Simulation summary

r2SCAN run on amorphous 2:3:1 indium-gallium-zinc oxide, 102 O atoms, melt-quench model no. 8, without defects (remark: not checked against measurements; a learned potential made the glass) finished: initial-state ΔBE(O 1s), avg. of the 5 atoms bonded to 2 Ga + 1 Zn vs. avg. of all O = 0.02 eV, average initial-state O 1s binding energy shift of the 9 atoms coordinated by 3 Ga, relative to the average over all O atoms = 0.18 eV, initial-state ΔBE(O 1s), avg. of the 13 atoms bonded to 2 In + 1 Ga vs. avg. of all O = -0.13 eV, initial-state ΔBE(O 1s), avg. of the 9 atoms bonded to 2 In + 2 Ga vs. avg. of all O = 0.08 eV, site-averaged initial-state O 1s core-electron binding energy (CEBE) shift in the 2 In + 1 Ga + 1 Zn coordination environment (9 sites, zero at the mean of all O) = 0.11 eV, average initial-state O 1s binding energy shift of the 3 atoms coordinated by 3 In, relative to the average over all O atoms = -0.29 eV
HSE06 run on HfO₂ (Pca2₁), yttrium substituting for hafnium (YHf), charge +1, spin 1, about C1 symmetry, nucleus: O with 3 Hf at 2.13 to 2.27 Å and 1 O at 2.33 Å, with the most spin (remark: a lower, rearranged state exists; the defect's images may have set the spin's place; the electron may be partly the host's own) finished: local p-channel spin population (PAW-sphere projection) = 0.491 electrons
r2SCAN + harmonic transition-state theory run on interfacial Ge dangling bond (Si₂Ge back-bonds) at SiO₂ on unstrained Si₀.₅Ge₀.₅(001), 0.5 Å into the Si0.5Ge0.5 from interface 2, total charge 0, reaction: Ge-H + H2O → Ge-OH + H2 (remark: one path at one site in one model; the products have a lower arrangement; only H's modes are counted; no tunnelling; not checked against measurements) finished: kinetic isotope effect on the reverse rate constant, k_H/k_D, at 125 °C = 2.5, kinetic isotope effect on the reverse rate constant, k_H/k_D, at 400 °C = 2.2
HSE06 on r2SCAN geometries run on amorphous 1:2:1 indium-gallium-zinc oxide, O atom (bonded to 2 In and 1 Ga at 1.81 to 2.12 Å), melt-quench model no. 5, without defects (remark: such values missed their lab check; a learned potential made the glass) finished: electric quadrupole coupling constant C_Q of the O-17 nucleus = 4.59 MHz
PBE0-D3(BJ)//ωB97X-D3(BJ) run on the gas-phase dissociative electron attachment e⁻ + ZrCl3(dmae) → ZrCl2(dmae) + Cl⁻, dmae: 2-dimethylaminoethoxo (remark: not checked against measurements) finished: minimum energy thermochemically required for the reaction at 0 K = 1.37 eV
rev-vdW-DF2 run on OH adlayer on the Al-terminated NiAl(100) surface, surface cell area 1.0 nm² finished: Φ at 14.1 adsorbates per nm² = 3.68 eV, average Bader charge per adsorbate at a coverage of 14.1 nm⁻² = -0.87 e
r2SCAN on HSE06 geometries run on monoclinic ZrO2 (P21/c), C on O's site next to Cl on O's site, charge -2, spin 1/2, on the O site with 4 Zr at a mean 2.21 Å and the O site with 3 Zr at a mean 2.09 Å, about C1 symmetry, nucleus: O with 4 Zr at 2.15 to 2.28 Å, 3.75 Å from the atom with the most spin (remark: the sign means little, as η is near 1) finished: C_Q(¹⁷O) = -0.38 MHz
r2SCAN+rVV10 run on amorphous phase of Hf₂Si₂O₅N₂, reaction Hf-N + HCl → Hf-Cl + H-N of one molecule with one Hf-N bond, at one 2.12 Å bond picked for a low transition state, with the attacked Hf bonded to 3 O and 2 N, and the leaving N to 1 Si and 2 Hf at angles of 99° and 135° to the bond, at the transition state (remark: a learned potential made the glass; the attacked bond doesn't fully break) finished: ν_imag (rest of the glass frozen) = 476 cm-1, distance of the departing nitrogen atom from the attacked hafnium atom = 2.20 angstrom, distance between the attacked Hf and the Cl of the molecule = 2.92 angstrom, distance between the Cl of the molecule and the transferred H = 1.46 angstrom, internuclear distance r from the migrating H to the leaving-group N = 1.50 angstrom
r2SCAN with HSE06 band edges run on ordered Ga₀.₇₅Al₀.₂₅P (P-43m), gold interstitial defect (Auᵢ), ordered alloy (remark: a lower state may be missing; spin-orbit coupling matters here, and is left out; less sure for a partly filled d or f shell) finished: (1+/1-) charge transition level above the VBM = 1.52 eV, (1+/1-) charge transition level below the CBM = 0.76 eV
binary-encounter-Bethe (BEB) theory on G0W0 levels//ωB97X-D3(BJ) run on gaseous WSCl, name: chlorosulfidotungsten (remark: not checked against measurements) finished: peak electron-impact total ionization cross section (TICS) = 13.1 Å², E(σ_max) for electron-impact ionization = 62 eV
optB88-vdW//rev-vdW-DF2 run on atomic Cl adsorbed on Si-terminated TaSi2(10-12) precovered with 3.9 N(CH3)2 per nm², 1.53 nm² cell (remark: the same calculation in rev-vdW-DF2 missed its lab check on clean surfaces) finished: surface binding energy of the adsorbate, E_b (negative if bound) = -3.44 eV, shift in adsorption energy vs. the clean surface (positive if weaker) = 0.12 eV
B3LYP-D4/C-PCM run on second intermediate on the aqueous F⁻ pathway for breaking the Si-O bond of the SiF₃-OSiH₃ cluster representing SiO₂, 2 further explicit waters, etchant at 1 mol/L, associative path; at this point: adduct finished: distance between the central Si and the leaving O = 1.739 angstrom
rev-vdW-DF2 run on loss of H from Mo((CH₃)₃CN)2(NH₃)* to give Mo((CH₃)₃CN)2(NH₂)* + H* on Mo/N-terminated β-Mo₂N(001) (remark: the program warned about an electronic state) finished: d(N–H) at the transition state for the bond being cleaved = 1.34 angstrom, absolute value of the transition-state imaginary frequency, frozen slab = 1134 cm-1, q_Bader(ads) at the TS = -0.84 e, ΔE_ZPE‡ for the forward reaction = -0.16 eV
RPBE//r2SCAN+rVV10 run on fluorinated α-Al₂O₃(0001) with 15.3 F/nm², ligand transfer F* + TiCl4 → Cl* + TiFCl3, which hands Cl to a top Al atom (originally bonded to 3 O and 3 F; already with 1 Cl in place of as many F), 1.37 nm² surface cell (remark: r2SCAN+rVV10 missed its lab check on barriers; a higher saddle may lie on the way; a surface atom is also pulled from its site; the product has a lower form) finished: maximum energy climb along the path through desorption, from any state to a later one = 1.58 eV
r2SCAN run on heavily doped AlP (F-43m) with 1.56% substitution of P by C ([C] = 3.8×10²⁰ cm⁻³), neutral dopants arranged periodically, fixed undoped r2SCAN cell, without spin-orbit interaction (remark: not checked against measurements) finished: depth of the Fermi level below the VBM (pristine host, same hole density, compensating jellium) = 0.080 eV
PBEsol run on planar-constrained hexagonal h-GaN with 16.7% of the cations replaced by Mg and 16.7% by Ti, Ga₃₂Mg₈Ti₈N₄₈ SQS supercell, one configuration, coherent with wurtzite (0001) at -2% biaxial strain (remark: not checked against measurements) finished: energy relative to the wz film = 469.8 meV per formula unit
ωB97X-D3(BJ) run on gas-phase ligand exchange between GeCl₄ and SiF₄ to form GeCl₃F and SiClF₃ finished: internuclear separation of the reacting Ge–Cl bond in the first reactant = 2.11 angstrom, Ge-Cl Mayer BO (reacting bond, reactant 1) = 1.12, Hirshfeld charge of Ge in the first reactant = 0.42 e, length of the reacting Si–F bond in the second reactant = 1.57 angstrom, Mayer's bond order for the reacting silicon-fluorine bond in the second-listed reactant = 1.20, Hirshfeld charge of the silicon atom in the second reactant = 0.69 e
r2SCAN run on a-In-Zn-O (cation ratio In:Zn = 1:2), O atom (bonded to 1 In and 2 Zn; to 2 In and 1 Zn without the defect; 2.73 Å from the defect) at interstitial H (charge -1; as a hydroxyl; nearest metals Zn at 2.5 Å, In at 2.8 Å, Zn at 2.9 Å, Zn at 3.1 Å and In at 3.1 Å) (remark: such values missed their lab check; a learned potential made the glass; it may ionize in a larger cell; metals trap two of the electrons, and in HSE06 such forms are almost never as stable as charge +1) finished: electric quadrupole coupling constant C_Q of the O-17 nucleus = 4.35 MHz, quadrupole asymmetry parameter η = 0.37
r2SCAN ΔSCF on r2SCAN+rVV10 geometries run on adsorbate-free (111) surface of CoSi₂ with Si/Co/Si as its top three atomic layers, Cl atom (in Cl2Sn; bonded to Sn, and to Si of the surface; one of 2 alike) of reacted SnCl4 (split into Cl2Sn (on Co and Si) and 2 × Cl (on Co and Si)), surface concentration Γ = 0.91 nm⁻² (remark: not checked against measurements; other products may be lower) finished: ΔBE(Cl 2p3/2) vs. Cl bonded to Sn in SnCl₄(g) (adsorbate-free surface work function Φ added) = -2.36 eV, Cl 2p3/2 BE shift, initial-state part (adsorbate-free surface WF added, reference: Cl bonded to Sn in gas-phase SnCl₄) = 0.29 eV, electronic relaxation part of the work-function-corrected chlorine 2p3/2 XPS shift vs. Cl attached to Sn in SnCl₄ vapour (Φ of the adsorbate-free surface added) = -2.65 eV
r2SCAN+rVV10 run on TiN(111) slab capped by a complete O plane in place of the next N plane, with one O–H bond per three capping O atoms, C atom (in C12H35HfN4; bonded to 3 H and C; one of 4 alike) of reacted Hf(NEtMe)4 (turned into C12H35HfN4 (with H3 from the slab, on O)), surface concentration Γ = 0.62 nm⁻² (remark: an idealized termination; other products may be lower) finished: d_C-H = 1.09 angstrom, C–C bond length = 1.51 angstrom, height z (z = 0 at the top heavy atom of the adsorbate-free surface) = 3.0 angstrom
HSE06 on r2SCAN geometries run on amorphous 5:1:3 indium-gallium-zinc oxide, O atom (bonded to 1 In, 1 Ga and 2 Zn; 3.71 Å from the defect) at an O vacancy (charge 0; the missing O was bonded to 3 In and 1 Zn; nearest metals Zn at 1.7 Å, In at 2.0 Å, In at 2.2 Å, In at 2.8 Å and Zn at 3.0 Å) (remark: such values missed their lab check; a learned potential made the glass; it may ionize in a larger cell) finished: electric quadrupole coupling constant C_Q of the O-17 nucleus = 2.34 MHz
RPBE//rev-vdW-DF2 run on the reaction CH3C(CH3)C(CH3)CH3* → CH3C(CH2)C(CH3)CH3* + H* on Al/Ru-terminated RuAl(110) (remark: the reactant is unbound in this method, so this means little) finished: transition-state energy relative to the adsorbed reactant = 0.41 eV
r2SCAN+rVV10 run on near-interface hydrogen interstitial in a-SiO₂/ML-MoS₂, z = 7.7 Å into a-SiO₂ (z = 0 at interface 2), nearest bonded atoms 1 O at q = +1 and 1 Si at q = -1 (remark: one site in one model; shallow levels aren't counted) finished: stable charge state with the Fermi level at the VBM of monolayer MoS₂ = 1 e, energetically favored charge state for a Fermi energy at the bottom of the conduction band of single-layer MoS₂ = -1 e
r2SCAN run on CdTe (F-43m), fully relaxed (001)[110] shear deformation finished: frequency of the softest non-translational phonon mode in a small supercell under 31.5% shear strain (negative values denote imaginary modes) = 0.51 THz
B2GP-PLYP-D3(BJ)//ωB97X-D3(BJ) run on the gas-phase dissociative ionization e⁻ + Cr(C2H4)(CO)5 → Cr(C2H4)(CO)4 + CO⁺ + 2 e⁻ (remark: not checked against measurements) finished: minimum energy thermochemically required for the reaction at 0 K = 15.64 eV
r2SCAN run on amorphous InGaZnO4 of low density (5.53 g/cm³), O atom (bonded to 1 In, 1 Ga and 1 Zn; 3.36 Å from the defect) at an O vacancy with one H 4.3 Å away (charge +1; as H on metal; the missing O was bonded to 3 Ga and 1 Zn; the metals nearest to the vacant site are Ga at 2.1 Å, Zn at 2.2 Å, Ga at 2.4 Å, Ga at 2.5 Å and Ga at 3.1 Å) (remark: not checked against measurements; a learned potential made the glass; the structure isn't a minimum in HSE06; without the cell's charged background, about 0.2 eV higher per unit of positive charge; with the core hole its sign may differ) finished: O 1s binding energy shift in the initial-state approximation, relative to the O mean in the pristine film = 0.19 eV, initial-state O 1s core-level shift (CLS) from the same atom's binding energy in the pristine structure = 0.43 eV
r2SCAN on HSE06 geometries run on ordered Hf₀.₅Zr₀.₅O₂ (Pc), hydrogen–strontium complex (Hᵢ–Sr_Hf), polar orthorhombic phase, Hf and Zr in alternate (001) planes, charge 0, spin 1/2, about C1 symmetry, nucleus: Hf with 7 O at 2.03 to 2.25 Å, 2.09 Å from the atom with the most spin (remark: this charge is never the stable one) finished: Voronoi spin population of the atom = -0.012 electrons
r2SCAN+rVV10 run on amorphous phase of Y₂Si₂O₇, reaction Si-O + NH3 → Si-NH2 + H-O of one molecule with one Si-O bond, product of attack on a representative 1.67 Å Si–O bond, attacked Si initially coordinated by 4 O, leaving O by 2 Si at 123° to that bond (remark: a learned potential made the glass; other bonds change too) finished: partial charge of the attacked silicon from Bader analysis = 3.19 e, net atomic charge of the leaving O from Bader analysis = -1.46 e, QTAIM charge of the molecule's N atom = -1.70 e, atoms-in-molecules (AIM) net charge of the transferred hydrogen = 0.63 e
ωB97M-V//ωB97X-D3(BJ) run on VCl₄ + SiCl₃ → VCl₃ + SiCl₄ (abstraction, gas phase) (remark: this method missed its lab check on transition metals' reaction enthalpies) finished: ΔH of reaction at 298 K = -196.0 kJ mol⁻¹, reaction free energy ΔG at 100 °C and 1 bar = -192.9 kJ mol⁻¹, reaction free energy ΔG at 200 °C and 1 bar = -191.9 kJ mol⁻¹, reaction free energy ΔG at 300 °C and 1 bar = -191.0 kJ mol⁻¹, reaction free energy ΔG at 400 °C and 1 bar = -190.0 kJ mol⁻¹
r2SCAN run on amorphous 2:1:1 indium-gallium-zinc oxide, O atom (bonded to 1 In, 1 Ga and 1 Zn at 1.91 to 2.16 Å), melt-quench model no. 8, without defects (remark: such values missed their lab check; a learned potential made the glass) finished: electric quadrupole coupling constant C_Q of the O-17 nucleus = 5.00 MHz, quadrupole asymmetry parameter η = 0.76
LAK ΔSCF on r2SCAN geometries run on amorphous In-Ga-Zn oxide (In:Ga:Zn = 1:3:6), Zn atom (with a share of the trapped electrons; neighbours O at 1.95, 2.06 and 2.10 Å; nearest metal Zn at 2.42 Å; 2.85 Å from the defect) at interstitial H (charge -1; as a hydroxyl; nearest metals Zn at 2.6 Å, Zn at 2.7 Å, Zn at 2.9 Å, Ga at 3.0 Å and In at 3.2 Å) (remark: not checked against measurements; a learned potential made the glass; it may ionize in a larger cell; metals trap two of the electrons, and in HSE06 such forms are almost never as stable as charge +1; without the cell's charged background, about 0.2 eV higher per unit of positive charge) finished: XPS chemical shift ΔE_b of the Zn 2p level relative to its mean in the defect-free film = -0.20 eV
optB86b-vdW on r2SCAN geometries run on MoP (P-6m2), Ga on Mo's site, rich limits set by the pure elements or spontaneous vacancies, ignoring other compounds (remark: not checked against measurements) finished: solution energy of Ga under Mo-rich conditions, relative to bulk Ga = 3.45 eV, solution energy of Ga under P-rich conditions, relative to bulk Ga = 2.08 eV